Calculated properties

formula; symmetry; case; theory; remark; result; experiment
Ti3Ru2Sn3; P-62m; -; AM05; -; theoretical band gap 0.00 eV; -
Al3GaSb4O16; C2; -; DFT (PBEsol); -; volume 10.3 Å³/atom; -
Ba3Hf2MoO9; P-3m1, #164; -; DFT-LDA; -; "density of states within about 0.4 eV of the Fermi level 0.310 states/eV per atom; spin polarisation near the Fermi level 20.92 %; largest spin moment on one atom 0.910 μB"; -
Ge3Si; Pmm2, #25; (010) slab, 19.5 Å film, hydrogen-capped; r2SCAN+D3(BJ); -; theoretical band gap 0.57 eV; -
Ti5Sb3; I4/mcm; (101) surface, 7.2 Å film; r2SCAN meta-GGA; -; density of states within about 0.2 eV of the Fermi level 0.951 states/eV per atom; -
wurtz-stannite Cu2ZnSiS4; -; Sn_Cu defect, 1 in 8; PET-OMat-S (machine-learned potential); -; substitution energy 1.90 eV; -
Ca2Nb2O7; Fd-3m, #227; Ag_Ca defect, 1 in 8; GW (G0W0@HSE06); doubtful; theoretical widest gap near the Fermi level 2.560 eV; undoped Ca2Nb2O7 (phase not stated): band gap = 4.3 eV (powder)
Cu9Zn2Ge; P4/mmm, #123; B_i[0] defect, 48-atom cell; DFT (PBEsol); -; density of states within about 0.4 eV of the Fermi level 0.265 states/eV per atom; -
Zr2AuAl2; P4/mbm, #127; (100) slab, 9.8 Å film; PET-OMat-S (machine-learned potential); -; surface energy 1.70 J/m2; -
Ta3Ni4; I4/mmm, #139; (100) slab, 7.8 Å film; vdW-DF-C09; -; density of states within about 0.2 eV of the Fermi level 0.934 states/eV per atom; -
Zr6B2CS3; P-1, #2; Br_S defect (site 1 of 2), 1 in 9; r2SCAN meta-GGA; -; substitution energy 1.82 eV; -
CaMg3; P6_3/mmc, #194; Hf_Ca defect, 1 in 12; PET-OMAD-S (machine-learned potential); -; substitution energy 0.97 eV; -
Ti2NbSn; Cmcm, #63; (001) slab, 9.4 Å film; DFT-LDA; doubtful: it includes the strain energy of another functional's geometry; surface energy 2.09 J/m2; -
KLi2F3; I4/mmm; neutral F vacancy (4-fold site), 54-atom cell, from the pure elements; DFT (PBEsol); -; formation energy 6.60 eV; -
UNi4Al; F-43m, #216; Tl_Al defect, 1 in 4; r2SCAN+SOC; -; substitution energy 1.45 eV; -
Rb2InBiI6; R3, #146; -; AM05; -; hole mass (harmonic mean over directions) 0.113 m_e; -